According to GGA-PBEsol, Mg$_4$IrNiIn$_2$ (No. 187) has a bulk modulus of 83 GPa.

According to PET-OMat-S (machine-learned potential), Zr8C3N2 (C2/m) has a bulk modulus of 155 GPa.